First-principles data

Calculations on tetragonal CaIn2Se4 (calcium indium selenide) (space group No. 97) with r2SCAN yield a density ρ of 4.962 g/cm^3, an average nearest-neighbor distance of 2.699 Å, a cell parameter a of 7.657 Å, a c of 6.685 Å and an avg. NN distance at the In site (4 neighbors) of 2.606 Å.
Calculations on tetragonal Li2InAlTe4 (lithium indium aluminum telluride) (space group No. 82) with HSE06 yield a density ρ of 4.382 g/cm^3, an average nearest-neighbor distance of 2.682 Å, a cell parameter a of 6.423 Å, a c of 12.24 Å and an avg. distance from Li to its 4 NNs of 2.766 Å.